{"formula": "NdFeGe₂", "sg": "P1̄", "xc": "r2SCAN", "formation energy per atom [eV per atom]": -0.5}
{"formula": "LiBrCl₄", "sg": "P1̄", "xc": "r2SCAN+rVV10", "hole band mass in a direction inclined at 6° to [001] [m_e]": 3.0, "effective mass of holes at 12° to the b-axis [m_e]": 12}
{"formula": "K₃EuV₂O₈", "sg": "P2₁/m", "xc": "r2SCAN", "formation energy per atom [eV per atom]": -2.7}
{"formula": "Mg4AgAu2", "sg": "R-3m", "xc": "r2SCAN", "formation energy per atom [eV per atom]": -0.5}